{"formula": "wurtzite AlN", "case": "Ru incorporated on the Al sublattice (Ru_Al), charge -2, spin 3/2, about C3v symmetry, nucleus: Al with 4 N at 1.88 to 1.89 Å, 5.23 Å from the atom with the most spin", "xc": "DD-PBE0 on HSE06 geometries", "²⁷Al nuclear quadrupole coupling constant (NQCC) [MHz]": -0.28, "site spin magnetisation (Voronoi-cell integration) [electrons]": 0.002}